Simulation summary

HfZrN2 (P4/nmm), O substituting for N (next to 1 Hf and 5 Zr), 1 in 16; DFT (PBEsol); DOS near EF (about ±0.4 eV) 0.310 states/eV per atom
ordered Hf0.5Ti0.5N (P-6m2), neutral B interstitial (B_{i}), periodic cell with 36 atoms; DFT (PBEsol); DOS near EF (about ±0.4 eV) 0.308 states/eV per atom